| crystal | case | theory | remark | result |
|---|---|---|---|---|
| bare Al(111) | surface Al atom (bonded to 8 Al, and to Ru of the adsorbate; 0.2 Å above the adsorbate-free surface's top heavy atom) beside the adsorbed product of the step RuCp2 → Ru(C5H5)* + C5H5*, coverage 0.91 per nm² | r2SCAN ΔSCF on r2SCAN+rVV10 geometries | its lab check passed, but had no case like this; the product may have lower forms | Al 2p3/2 binding energy (referenced to the Fermi level, calibrated to one measured line) 72.78 eV; Al 2p3/2 core-level shift with respect to the substrate line 0.13 eV; Al 2p3/2 XPS shift due to initial-state effects, measured from the substrate's own peak 0.18 eV; screening component of the substrate-referenced aluminum 2p3/2 binding-energy shift -0.05 eV |
| amorphous Al₂O₃ with 7.2 OH groups/nm² | surface Al atom (bonded to 4 O, and to N of the adsorbate; 1.7 Å below the adsorbate-free surface's top heavy atom) beside intact adsorbed ZrCp(NMe2)3, coverage 0.45 per nm² | PBEsol ΔSCF on r2SCAN+rVV10 geometries | its lab check passed, but had no case like this; one small patch, and a learned potential made the glass; the surface is metastable, as it has a lower form; its calibration, in a metal, may not carry over; at best metastable, as a reacted form is lower; a bond of the surface opens | Al 2p3/2 BE (vs. E_vac of the adsorbate-free surface, one-point calibration to experiment) 79.21 eV |